Calculated properties

Calculations on Al2 Ni6 Sc3 (#229) with r²SCAN yield an electron-phonon resistivity at 300 K of 51 μΩ·cm. With PBEsol with spin–orbit coupling, we obtain for As1 Sb3 Zr5 (#193) an electron-phonon resistivity at 300 K of 67 μΩ·cm. With PBEsol with spin–orbit coupling, we obtain for B2 LuHg an electron-phonon resistivity at 300 K of 28 μΩ·cm. With GGA-PBEsol, we obtain for Y8Rh5C12 (C2/m) an electron-phonon resistivity at 300 K of 100 μΩ·cm.